DFT results

Crystal	Symmetry	Theory	V/N [Å^3/atom]
rhombohedral ZrAl$_2$B$_6$	No. 166	DFT (LDA)	9.0
SiSSe	I212121	DFT-PBEsol	23.6